DFT results

PBEsol run on MgSbS (Pmn21) finished: bulk modulus B = 53 GPa
r2SCAN+rVV10 run on tetragonal AgCuAl₂S₄ (I4̄2m) finished: conduction-band effective mass = 0.25 m_0